First-principles data

- La2Be3Si3N8 in P3: DFT-PBE net magnetic moment μ 0.00 Bohr magnetons per atom
- VO(OH) in Pnma: r²SCAN+rVV10 E_f -2.11 eV atom⁻¹
- Ba2MnFeO5 in Pma2: DFT (r2SCAN) spin polarisation of the current along its most favourable direction 0.0 %, maximum altermagnetic spin splitting 0.00 eV, mean altermagnetic band splitting 0.000 eV, stabilization energy of the best altermagnetic state over the best non-altermagnetic state -5.9 meV per magnetic atom
- NbBr4 in C2/m: r²SCAN+D4 E_f -1.07 eV atom⁻¹
- RbLaHf₂O₆ in P4/nbm: DFT (r2SCAN) E_f -3.53 eV atom⁻¹
- Lu₃Cu₃Ga₈ in Immm: DFT (r2SCAN) ρ 9.06 g/cm3, signed distance to the hull of all other phases (positive above) 1 meV/atom, E_coh 3.86 eV atom⁻¹, D(EF) 0.28 per eV per atom
- CuScW2O8 in P1: DFT (r2SCAN) ρ 7.06 g/cm3, E_coh 6.27 eV atom⁻¹
- Au₂HgP₂ in Cmcm: DFT (r2SCAN) volume 21.0 Å³/atom
- HfInB in P-6m2: DFT (r2SCAN) E_f -0.61 eV atom⁻¹
- Sr₄CaPtPb₂ in Fmmm: DFT (r2SCAN) net magnetic moment μ 0.06 Bohr magnetons per atom
- Na2MgSe2 in Pbcn: r²SCAN+rVV10 ρ 2.98 g/cm3, signed distance to the hull of all other phases (positive above) 19 meV/atom, E_coh 3.23 eV atom⁻¹
- ZnPdPt₂O₆ in Cmmm: hybrid DFT (HSE06) calculated min. direct gap 2.18 eV
- Zr₂MnN in Cmcm: r²SCAN+rVV10 E_f -1.03 eV atom⁻¹
- GdAu3 in Fm-3m: DFT-PBE net magnetic moment μ 1.76 Bohr magnetons per atom
- LuThPt₂ in Pnma: DFT (r2SCAN) E_f -1.37 eV atom⁻¹
- CrTiF₇ in Imma: r²SCAN+U net magnetic moment μ 0.00 Bohr magnetons per atom
- CrNbVO₆ in Pna2₁: r²SCAN+U ρ 5.20 g/cm3, signed distance to the hull of all other phases (positive above) 4 meV/atom
- Mn4AsBr5 in I41/a: r²SCAN+U+rVV10 E_f -0.89 eV atom⁻¹
- LaNi2ZnSi in I4mm: DFT (r2SCAN) shear modulus G 20 GPa, E-modulus 55 GPa
- ZnBeS₂ in R3m: r²SCAN+rVV10 volume 16.9 Å³/atom
- KNbF₃ in Pm-3m: DFT (r2SCAN) ρ 3.78 g/cm3, signed distance to the hull of all other phases (positive above) 372 meV/atom, E_coh 4.56 eV atom⁻¹
- KNa₂TlBr₄ in Imma: r²SCAN+rVV10 Tl-s weight at the VB edge 42 %
- LiV4O8 in I-4m2: r²SCAN+U (remark: the magnetic order is undecided) net magnetic moment μ 0.00 Bohr magnetons per atom
- LaLuOs₄B₄ in F222: DFT (r2SCAN) shear modulus G 55 GPa, E-modulus 151 GPa
- EuLuCuS₃ in Cmcm: DFT (r2SCAN) ρ 6.56 g/cm3, signed distance to the hull of all other phases (positive above) -13 meV/atom, E_coh 5.12 eV atom⁻¹
- Fe₃CrO₆ in R3: DFT (r2SCAN) ρ 5.30 g/cm3, signed distance to the hull of all other phases (positive above) 8 meV/atom, E_coh 5.32 eV atom⁻¹
- Li₂MnS₂ in I2₁2₁2₁: DFT (r2SCAN) maximum altermagnetic spin splitting 0.18 eV, mean altermagnetic band splitting 0.043 eV, stabilization energy of the best altermagnetic state over the best non-altermagnetic state 24.2 meV per magnetic atom
- KZnN in P4/nmm: r²SCAN+rVV10 E_f -0.02 eV atom⁻¹
- Cs₄KBr₅ in Amm2: r²SCAN+rVV10 net magnetic moment μ 0.00 Bohr magnetons per atom
- Rb2HfO3 in Cmcm: hybrid DFT (HSE06) calculated VBM–CBM gap 5.16 eV
- Rb₂LiSn₄ in P422: DFT-PBE volume 40.4 Å³/atom
- Ra₃SeF₄ in R-3m: r²SCANh volume 26.0 Å³/atom